DFT results

* adsorbed Mo(CO)6 on hydroxylated bixbyite-type Y2O3(111), 3.1 bridging OH/nm², molecular adsorption, coverage 0.52 nm⁻²: ωB97M-V//r2SCAN+rVV10 (remark: not checked against measurements; a bond of the surface opens) binding energy to the surface (negative if bound) -1.37 eV
* M-phase (P21/c) ZrO2 (111) film with 5 layers of metal ions and vacuum on both sides, each surface carrying 4 added HF per 49 Å²: r2SCAN+rVV10 (remark: not checked against measurements) Δd_1,2/d_bulk (cation layers counted from the surface, average of both surfaces) 0.0 %, Δd_2,3/d_bulk (cation layers counted from the surface, average of both surfaces) 0.2 %
* wurtzite AlN with Mg on 16.7% of the cation sites and Ti on 16.7% of the cation sites, (0001) film at +2% biaxial strain, one quasi-random Al32Mg8Ti8N48 cell: DFT-LDA (remark: the same calculation in r2SCAN+rVV10 missed its lab check) k_t² 30.3 %
* amorphous oxide of In and Zn in the atomic ratio 1:3, In atom (bonded to 5 O; 1.98 Å from the defect) at an O vacancy (charge +2; the missing O was bonded to 1 In and 3 Zn; nearest metals Zn at 1.7 Å, In at 2.0 Å, Zn at 2.6 Å, Zn at 3.1 Å and Zn at 3.2 Å): r2SCAN meta-GGA (remark: not checked against measurements; a learned potential made the glass; without the cell's charged background, about 0.2 eV higher per unit of positive charge; with the core hole its sign may differ) initial-state In 1s binding energy relative to the average for indium in the defect-free film -0.01 eV, change in the atom's initial-state In 1s binding energy on introducing the defect -0.04 eV
* gas-phase dissociation SbH2(vinyl)⁻ → SbH2 + C2H3⁻: ωB97M-V//ωB97X-D3(BJ) (remark: not checked against measurements; the ion is at best metastable) dissociation energy D_0 1.49 eV
* HfAl2O5 in the amorphous state, reaction Al-O + HF → Al-F + H-O of one molecule with one Al-O bond, attack on the Al of an AlO4 unit at one 1.8 Å bond chosen for a low saddle point, leaving O shared by 3 Al at 120° and 131° to that bond: r2SCAN+rVV10 (remark: a learned potential made the glass; other bonds change too; the molecule falls apart with no barrier; includes a lasting rearrangement of the glass) ZPE correction to the reaction energy (from the gas-phase molecule and pristine glass) 0.11 eV
* dissociation of adsorbed AlBrCl3 into adsorbed AlBrCl2 and Cl on the Al/Sc-terminated Al3Sc(111) surface: optB88-vdW//rev-vdW-DF2 (remark: this method puts whole depositions too far uphill) reaction energy for separately adsorbed reactants and products -0.64 eV
* low-density a-InGaZnO4 (ρ = 5.53 g/cm³), O atom (bonded to 2 Ga; 2.30 Å from the defect) at an O vacancy holding two H (charge +2; as one H on metal and a hydroxyl; the missing O was bonded to 2 In and 2 Zn; nearest metals In at 1.9 Å, In at 2.1 Å, Zn at 2.4 Å, Zn at 3.1 Å and Ga at 3.6 Å): r2SCAN meta-GGA (remark: such values missed their lab check; a learned potential made the glass) electric quadrupole coupling constant C_Q of the O-17 nucleus -5.98 MHz, asymmetry η_Q of the quadrupole coupling tensor 0.69
* Pd2LuGe [Pnma, #62], r2SCAN-relaxed structure, c < b < a: HSE06 hybrid DFT ballistic-limit conductance per cross-sectional area, current crossing the (001) plane 0.177 ×10¹⁵ S/m², ballistic-limit conductance per cross-sectional area, current crossing the (100) plane 0.173 ×10¹⁵ S/m², ballistic-limit conductance per cross-sectional area, current crossing the (010) plane 0.290 ×10¹⁵ S/m², ballistic-limit conductance per cross-sectional area, current crossing the (110) plane 0.231 ×10¹⁵ S/m², ballistic-limit conductance per cross-sectional area, current crossing the (101) plane 0.185 ×10¹⁵ S/m², ballistic-limit conductance per cross-sectional area, current crossing the (011) plane 0.224 ×10¹⁵ S/m²
* copper dialuminide (CuAl2) [I4/mcm, #140], Ag-for-Al substitution: r2SCAN meta-GGA (remark: not checked against measurements) ΔE_f relative to the most stable Ag site (Cu-rich limit set by E_f = 0 for a native defect) 0.00 eV, ΔE_f relative to the most stable Ag site (Al-rich limit set by E_f = 0 for a native defect) 0.49 eV, defect formation energy relative to the lowest-energy Ag site, with chemical potentials halfway between their extremes 0.00 eV
* a-Si3N4 with 4.3 NH2/nm² and 4.3 NH/nm², reaction N-H* + MoCl5 → N-MoCl4* + HCl at a full inhibitor layer of pinacolborane (bound by HBpin + H* → BC6H12O2* + H2; 1.7 per nm²), 1.16 nm² periodic slab, gas held at 10 Pa: transition-state theory on HSE06-D3(BJ)//r2SCAN+rVV10 (remark: not checked against measurements; its edge-sharing tetrahedra may be unusually reactive; its electronic state is in doubt; one patch of a glass that a learned potential made; other bonds change too; the slab has a lower form; with estimated vibrations) log10(net TOF / s⁻¹) at 250 °C, without competing reactions -2.2, log10(net TOF / s⁻¹) at 400 °C, without competing reactions -2.0, log10(net TOF / s⁻¹) at 550 °C, without competing reactions -1.8
* ZrF4 (β polymorph), (100) surface, reaction Zr(CH3)3* + F* + CH4(g) → Zr(CH3)4* + HF(g) at a top Zr atom (originally bonded to 6 F), surface area of 1.54 nm² per cell: RPBE//r2SCAN+rVV10 (remark: not checked against measurements) ligand-uptake reaction energy 3.15 eV
* amorphous oxide of Ga and Zn in the atomic ratio 1:2, Zn atom (neighbours O at 1.85, 1.87 and 2.05 Å; H at 1.81 Å; nearest metal Zn at 2.91 Å; 1.81 Å from the defect) at interstitial H (charge 0; as H on metal; nearest metals Zn at 1.8 Å, Zn at 1.8 Å, Zn at 2.0 Å, Zn at 2.6 Å and Ga at 2.8 Å): r2SCAN meta-GGA (remark: a learned potential made the glass; the structure isn't a minimum in HSE06; this form is never the stable one in HSE06) s-orbital spin population in the atom's PAW sphere -0.007 electrons, p contribution to the atom's net spin in its projector augmented-wave (PAW) sphere 0.012 electrons, d-projected spin population within the atomic PAW sphere 0.042 electrons
* a rearranged form of fluorinated rutile TiO2(110), with terminal F and bridging F, after replacing 3.5 O per nm² by 2 F each, 1.15 nm² cell: r2SCAN+rVV10 (remark: a rebuilt layer, which a real surface needn't reach; sensitive to the slab's thickness) vacuum-level shift ΔE_vac from the unmodified surface, with the slab-interior potential as reference 0.34 eV
* gas-phase dissociation RuCpMe(CO)2⁻ → RuCpMe(CO)⁻ + CO: ωB97M-V//ωB97X-D3(BJ) (remark: not checked against measurements) dissociation energy D_0 0.72 eV
* amorphous HfO2 with 6.7 OH per nm², tetrakis(dimethylamido)hafnium adsorbed on a full inhibitor layer of butanethiol (bound by BuSH + OH* → C4H9S* + H2O; 3.3 per nm²), less one molecule per cell,, 1.19 nm² cell: transition-state theory on r2SCAN+rVV10 (remark: not checked against measurements; one patch of a glass that a learned potential made; with estimated vibrations) log10 of the first-order rate constant for molecular desorption in s⁻¹ at 150 °C 12.2
* an N vacancy in a stack of amorphous HfO2 between TiN(111) electrodes with 5.2 more O per nm², 3.6 Å inside the electrode from interface 1, at a site bonded to 6 Ti, 8.6×10¹³ per cm²: GGA-PBEsol (remark: one site in one model; the oxide holds a little charge at the Fermi level; only its sign was checked against measurements) ΔΦ_e, positive for increasing effective work function -0.01 eV
* the gas-phase reaction Ru(hfac)2 → Ru(hfac) + hfac, hfac: hexafluoroacetylacetonato: a collision-limit estimate on r2SCAN-D4//PBE0-D3(BJ) (remark: not checked against measurements; a ground state's spin is unsure) maximum possible log10 k∞ at 200 °C, k∞ in s⁻¹ -29.6, maximum possible log10 k∞ at 300 °C, k∞ in s⁻¹ -20.6, maximum possible log10 k∞ at 400 °C, k∞ in s⁻¹ -14.3
* the reaction N2H4* + Cl* → NH2NH* + HCl* on Cu(111): harmonic transition-state theory on r2SCAN+rVV10//rev-vdW-DF2 (remark: the same calculation in rev-vdW-DF2 missed its lab check on barriers; a lower minimum than the products' lies just after the saddle) log10 k_b (s⁻¹ per site, unit coverages) at 300 °C 12.0
* the reaction Co(CH2CHCH2)(CO)2* → Co(CH2CHCH2)(CO)* + CO* on Si-terminated CoSi2(111): harmonic transition-state theory on optB88-vdW//rev-vdW-DF2 (remark: the same calculation in rev-vdW-DF2 missed its lab check on barriers; no saddle, as the path falls straight to the products) base-10 logarithm of the forward reaction rate constant in s⁻¹ at 200 °C 10.1, base-10 logarithm of the forward reaction rate constant in s⁻¹ at 300 °C 10.6, base-10 logarithm of the forward reaction rate constant in s⁻¹ at 400 °C 11.0, log10 k_b (s⁻¹ per site, unit coverages) at 300 °C 1.5
* gaseous InCl2(NEt2), name: dichloro(diethylamido)indium: ωB97M-V//ωB97X-D3(BJ) N 2p contribution to the orbital from which the electron is removed in vertical ionisation 71 %, H 1s contribution to the orbital from which the electron is removed in vertical ionisation 12 %, C 2p contribution to the orbital from which the electron is removed in vertical ionisation 7 %, In 5p contribution to the orbital from which the electron is removed in vertical ionisation 4 %, √⟨r²⟩ of the orbital emptied upon vertical ionization 1.6 Å
* RuSb [Pnma], r2SCAN structure, axes b < a < c: HSE06 hybrid DFT average carrier speed at the Fermi level 4.62 ×10⁵ m/s
* gaseous MoEtCl, name: chloro(ethyl)molybdenum: B2GP-PLYP-D3(BJ)//ωB97X-D3(BJ) (remark: not checked against measurements) vertical ionization energy 7.85 eV, adiabatic ionization energy (AIE) 7.63 eV, adiabatic EA with rearrangement of the anion 1.04 eV, vertical detachment energy of the rearranged anion 2.39 eV
* coherent epitaxial Al film on V(100), 1 ML: r2SCAN+rVV10 (remark: the slab's magnetism may be an artefact) electronic work function (EWF) 3.45 eV, d_min between first-ML atoms and substrate V 2.59 Å, net atomic charge from Bader analysis, per first-layer atom -0.14 e, absolute value of the Hirshfeld-projected spin moment per atom, top layer 0.00 Bohr magnetons
* a-Al2O3 slab with 7.2 surface OH per nm², reaction acetone → C3H5O* + H* (as an enolate), 1.11 nm² periodic slab, gas held at 10 Pa: transition-state theory on HSE06-D3(BJ)//r2SCAN+rVV10 (remark: r2SCAN+rVV10 missed its lab check on sticking probabilities; a lower path may exist; includes a surface proton's move; one patch of a glass that a learned potential made; other bonds change too; the product can fall back, so it assumes a further step that takes 1 s; the slab has a lower form; with estimated vibrations) log10(net TOF / s⁻¹) at 150 °C, without competing reactions -9.0, log10(net TOF / s⁻¹) at 250 °C, without competing reactions -10.3, log10(net TOF / s⁻¹) at 350 °C, without competing reactions -11.1, log10(net TOF / s⁻¹) at 450 °C, without competing reactions -11.7
* InH⁻ formation through loss of neutral NH2 in DEA to gaseous InH(NH2): B2GP-PLYP-D3(BJ)//ωB97X-D3(BJ) (remark: not checked against measurements) 0 K thermochemical threshold energy 1.37 eV
* gaseous Ru(NH2)Cp(CO)2: ωB97X-D3(BJ) molecular dipole moment 2.73 D
* Sr-doped polar orthorhombic Hf0.5Zr0.5O2 (Pca2₁) with Sr on 6.25% of cation sites and charge-compensating vacancies on 3.12% of O sites, (111) layer biaxially strained by +2%, one Hf15Zr15Sr2O62 quasirandom cell, no configurational averaging: r2SCAN+rVV10 volumetric mass density 7.792 g/cm³, effective polar phonon frequency 261 cm^-1
* alpha-quartz silica, H–H defect pair (H_i–H_i), charge -1, spin 1/2, about C2 symmetry, nucleus: O with 2 Si at 1.60 to 1.61 Å, 2.4 Å from the atom with the most spin, mean of 2 alike: PBEsol on HSE06 geometries (remark: this charge is never the stable one) ¹⁷O A_iso -11.7 MHz, oxygen-17 anisotropic hyperfine constant b, defined by A∥ = a + 2b -1.49 MHz, quadrupolar coupling constant χ of oxygen-17 -5.29 MHz, integrated spin magnetization in the atom's Voronoi volume 0.010 electrons
* Ni4La3Si4 [Immm, #71], r2SCAN-optimized geometry with lattice parameters a < b < c: LAK + Boltzmann transport with a constant mean free path (remark: the same calculation in r2SCAN missed its lab check) Hall carrier concentration n_H at 295 K (from the magnitude of the mean R_H) 3.24 ×10²² cm⁻³, Hall-effect mobility at 295 K per nm of carrier mean free path 1.19 cm² V⁻¹ s⁻¹
* gas-phase reaction WCl5 + Si(OH)(NH2)3 → W(OSi(NH2)3)Cl4 + HCl, second reactant: a molecular model of a silanol on nitride; surface modeled: silicon nitride: r2SCAN-D4//ωB97X-D3(BJ) (remark: not checked against measurements; strong spin-orbit coupling is left out) doublet TS enthalpy relative to isolated reactants (T = 298 K) -35.5 kJ/mol
* H⁻ production by DEA to gas-phase C2H5F with CH3CHF as the neutral fragment, parent molecule: fluoroethane: ωB97M-V//ωB97X-D3(BJ) (remark: not checked against measurements) 0 K thermochemical threshold energy 3.41 eV